Calculated properties

* short-circuited Pt(111)/Hf0.5Zr0.5O2(001)/Pt(111) capacitor with a polar Pca2_1 film, 8-cation-plane slab with ordered cations, fcc Pt epitaxially strained to the slab, atomically abrupt contacts, no domain walls, zero of polarization at cubic fluorite: r²SCAN+rVV10 (remark: this method missed its lab check; the electrode is strained by up to 5.7%; an electrode reconstructed; includes any change in the interface's bonding) n-type SBH difference between polarization states (away from minus toward the electrode) -0.12 eV, Φn(P away from electrode) − Φn(P toward electrode), scaled to a thick film -0.11 eV, λ_eff of the electrode/film interface -0.009 Å
* short-circuited Mo(110)/Hf0.5Zr0.5O2(001)/Mo(110) capacitor with a polar Pca2_1 film, 8 cation planes thick, ordered alloy, bcc Mo strained to fit the film, abrupt single-domain model, polarization counted from cubic fluorite, with 1/2 O added and 1/2 H added for each outermost cation at its top interface, at the top electrode: PBEsol with a finer k-mesh on r²SCAN+rVV10 geometries (remark: the same calculation in r2SCAN+rVV10 missed its lab check; includes any change in the interface's bonding) n-type SBH difference between polarization states (away from minus toward the electrode) 0.27 eV